First-principles data

ordered In₀.₂₅Al₀.₇₅P (P-43m), vanadium incorporated on the aluminum sublattice, ordered alloy; HSE06 (remark: this method missed its lab check); highest stable charge 1 e; lowest stable charge -1 e
alpha-GaN, complex formed by sulfur incorporated on the nitrogen sublattice and a nitrogen vacancy defect, charge +1, spin 1/2, about C1 symmetry, nucleus: Ga with 2 N at 1.95 Å, 1 S at 2.34 Å and 1 Ga at 2.62 Å, 3.16 Å from the atom with the most spin; HSE06 (remark: the isotropic part lacks core polarization); principal ⁶⁹Ga hyperfine value (smallest in size) 885 MHz; principal ⁶⁹Ga hyperfine value (middle in size) 892 MHz; principal ⁶⁹Ga hyperfine value (largest in size) 1010 MHz